Computed values

crystal & space group & case & method & remark & result \\
\hline
MnFeCo2 & Imm2 & -1.2% biaxial strain in the (001) plane & DFT (PBEsol) & - & unit-cell edge length a 2.758 Å; lattice constant b 3.911 Å; c lattice constant 8.064 Å; density ρ 8.732 g/cm³; nearest-neighbor distance averaged over all atoms 2.393 Å; shortest Fe nearest-neighbour distance 2.393 Å \\
B2NAs & C2/m & - & GFN1-xTB (tight binding) & doubtful: the cells may differ in a second way, such as a distortion that only some of them made, so their differences needn't come from the stated change & density of states within about 0.2 eV of the Fermi energy 0.102 states/eV per atom \\